{"compound": "NiSi", "space_group": "Pnma", "system": "suspended (010)-oriented film, 3 nm in thickness,, 18-atomic-layer slab, ordered N adsorption on the top side at a coverage of 3.5 × 10¹⁴ atoms/cm²", "method": "PBEsol on rescaled r2SCAN geometries", "remark": "not checked against measurements", "adsorption energy per N atom relative to ½ N₂ (negative = bound, no ZPE) [eV]": -1.16}
{"compound": "PtAl", "space_group": "P213", "system": "free-standing 0.73 nm thick (100) film, 6 atomic layers, both faces Al/Pt-terminated and cut 0.92 Å above the next Al/Pt layer, with 4.2 N atoms/nm² adsorbed in an ordered layer on the top face", "method": "RPBE on rescaled r2SCAN geometries", "remark": "not checked against measurements", "adsorption energy per N atom relative to ½ N₂ (negative = bound, no ZPE) [eV]": 0.95}